First-principles data

LaBiAl$_{2}$O$_{6}$ [R3], Bi-site Ti (Ti$_{\mathrm{Bi}}$), substitution level 1/4 by SOGGA11-X (remark: doubtful) → calculated widest gap near the Fermi level 5.917 eV